[LDA] Hg1 Mg3 Se3 Te1 (R3m, no. 160) (remark: doubtful: it includes the strain energy of another functional's geometry): HgMg3Se4–HgMg3Te4 mixing energy (P-43m endmembers as reference) = 11.96 meV atom⁻¹